[LC-ωPBE-D3(BJ)/SMD//B3LYP-D4] reaction SiF(NHSiH3)3 + H2SO4 → SiH3(NH2) + SiF(NHSiH3)2(OS(O)2(OH)) in water, undissociated molecules at 1 mol/L in pure water, no explicit solvent (remark: checked against only a few measurements): Gibbs energy of reaction at 25 °C = -32.2 kJ/mol
[ωB97M-V/C-PCM//B3LYP-D4] the aqueous reaction Si(OH)3(NHBH2) + H2O → BH2(NH2) + Si(OH)4, undissociated molecules at 1 mol/L in pure water, no explicit solvent (remark: checked against only a few measurements): Gibbs energy of reaction at 25 °C = -61.4 kJ/mol
[ωB97M-V/SMD//B3LYP-D4] the aqueous reaction H2O + Si(OH)3(OB(OH)2) → B(OH)3 + Si(OH)4, undissociated molecules at 1 mol/L in pure water, no explicit solvent (remark: checked against only a few measurements): Gibbs energy of reaction at 25 °C = -10.5 kJ/mol, electronic energy of reaction = 4.2 kJ/mol
[ωB97M-V/C-PCM//B3LYP-D4] the aqueous reaction Si(OH)2(CH3)(OSiH3) + H2SO4 → Si(OH)2(CH3)(OS(O)2(OH)) + SiH3(OH), undissociated molecules at 1 mol/L in pure water, no explicit solvent (remark: checked against only a few measurements): Gibbs energy of reaction at 25 °C = 10.7 kJ/mol